DFT results

## AuAs2P (I-42d), (101) surface
r2SCAN+rVV10 results
surface energy γ: 0.46 J/m2

## Bi<sub>4</sub>Mn<sub>4</sub>Ca<sub>3</sub>Te (R-3m)
r2SCAN+rVV10 results
average volume per atom: 28.4 Å³ per atom

## Fe<sub>17</sub>O<sub>24</sub> (Cm)
r2SCAN+U results
modulus of rigidity: 66 GPa
Young modulus: 175 GPa

## Ti<sub>3</sub>SiC<sub>2</sub> (P6<sub>3</sub>/mmc)
DFT-r2SCAN results
mass density: 4.51 g/cm^3
E<sub>hull</sub> (compound itself excluded from the hull): -9 meV atom⁻¹
cohesive energy: 6.59 eV per atom
N(E<sub>F</sub>): 0.36 per eV per atom
experiment: density = 4.53 g/cm³ (theoretical (full) density)

## Ga2RuO6 (P21/c)
DFT-r2SCAN results
mass density: 5.93 g/cm^3
E<sub>hull</sub> (compound itself excluded from the hull): 90 meV atom⁻¹
cohesive energy: 4.70 eV per atom

## MnAg<sub>2</sub>BaO<sub>6</sub> (P-1)
r2SCAN+U results
remark: the magnetic order is undecided
largest atomic magnetic moment: 2.62 Bohr magnetons
saturation magnetization: 0.24 T
FM stabilisation energy against the most favourable competing order: 0.0 meV per magnetic atom

## NiFeGaO4 (Imma)
r2SCAN+U results
magnetic moment: 0.43 μ_B/atom

## Cd<sub>2</sub>CaCl<sub>6</sub> (P-31m)
DFT-r2SCAN results
mass density: 3.42 g/cm^3
E<sub>hull</sub> (compound itself excluded from the hull): 12 meV atom⁻¹
cohesive energy: 3.15 eV per atom

## Ta<sub>6</sub>ScGe (Pmmn)
DFT-r2SCAN results
average volume per atom: 18.4 Å³ per atom

## VAlO<sub>3</sub> (R-3)
r2SCAN+U results
bulk elastic modulus: 239 GPa

## MoY<sub>2</sub>N<sub>4</sub> (Fd-3m)
DFT-r2SCAN results
magnetic moment: 0.00 μ_B/atom

## TcCu<sub>2</sub>F<sub>6</sub> (P-31m)
DFT-r2SCAN results
calculated band gap: 0.74 eV

## Hg4PoTe3 (P-43m)
r2SCAN+rVV10 results
modulus of rigidity: 11 GPa
Young modulus: 29 GPa

## SnZnAg<sub>2</sub>S<sub>3</sub> (P2<sub>1</sub>)
r2SCAN+rVV10 results
average volume per atom: 21.5 Å³ per atom

## In2Ge2Te (I41/amd)
r2SCAN+rVV10 results
formation enthalpy: -0.10 eV per atom

## GaCuMn<sub>2</sub> (I4/mmm), (100) face
DFT-r2SCAN results
E<sub>vac</sub> − E<sub>F</sub>: 4.38 eV

## Sc<sub>2</sub>NiO<sub>5</sub> (P-1)
DFT-HSE06 results
formation enthalpy: -2.59 eV per atom

## Al<sub>8</sub>CuPdFe<sub>6</sub> (P4/mmm)
DFT-r2SCAN results
mass density: 5.74 g/cm^3
E<sub>hull</sub> (compound itself excluded from the hull): 25 meV atom⁻¹
cohesive energy: 4.35 eV per atom
N(E<sub>F</sub>): 0.26 per eV per atom

## InSr<sub>2</sub>F<sub>7</sub> (Pnma)
DFT-r2SCAN results
magnetic moment: 0.00 μ_B/atom

## Nb4Ge3 (I4/mcm)
DFT-r2SCAN results
average volume per atom: 18.2 Å³ per atom

## Pd3NdH4 (C2, No. 5)
r2SCAN+rVV10 results
mass density: 9.00 g/cm^3
E<sub>hull</sub> (compound itself excluded from the hull): 13 meV atom⁻¹
N(E<sub>F</sub>): 0.12 per eV per atom

## MoNa<sub>4</sub>Se<sub>5</sub> (P-1)
DFT-r2SCAN results
average volume per atom: 24.7 Å³ per atom

## Co<sub>3</sub>ThY<sub>5</sub>C<sub>6</sub> (Imm2)
DFT-r2SCAN results
modulus of rigidity: 65 GPa
Young modulus: 166 GPa

## V<sub>4</sub>Si (P-4m2)
DFT-r2SCAN results
mass density: 5.96 g/cm^3
E<sub>hull</sub> (compound itself excluded from the hull): 10 meV atom⁻¹
cohesive energy: 5.08 eV per atom
N(E<sub>F</sub>): 1.22 per eV per atom

## Al<sub>2</sub>Ru<sub>3</sub>MnZr<sub>6</sub>O<sub>2</sub> (R-3m)
DFT-r2SCAN results
formation enthalpy: -1.28 eV per atom

## HgNaSb (P6<sub>3</sub>mc)
DFT-r2SCAN results
formation enthalpy: -0.35 eV per atom

## CuHf2O5 (P-1)
DFT-r2SCAN results
calculated band gap: 1.53 eV

## BaZrNbSe5 (P-1)
DFT-r2SCAN results
magnetic moment: 0.00 μ_B/atom

## NbSeO<sub>4</sub> (Cmm2)
r2SCAN+rVV10 results
mass density: 4.07 g/cm^3
E<sub>hull</sub> (compound itself excluded from the hull): 106 meV atom⁻¹
cohesive energy: 5.37 eV per atom

## Fe3NS2 (C2), double counting: fixed, bands: pbesol, kelvin: 600
PBEsol+DMFT at 600 K with a fixed double counting results
smaller of the magnetic-ion shares of the valence and conduction band edge states in DMFT, taken as 0 when no gap exists or a wide band sets it: 0.00 %
DMFT lasting moment m averaged over the Fe sites: 2.47 Bohr magnetons

## NbHfBa<sub>2</sub>Te<sub>6</sub> (P-1)
r2SCAN+rVV10 results
formation enthalpy: -1.27 eV per atom

## CoSb<sub>2</sub>Te<sub>5</sub> (C2/m)
r2SCAN+rVV10 results
mass density: 6.72 g/cm^3
E<sub>hull</sub> (compound itself excluded from the hull): 111 meV atom⁻¹
cohesive energy: 2.93 eV per atom
N(E<sub>F</sub>): 0.34 per eV per atom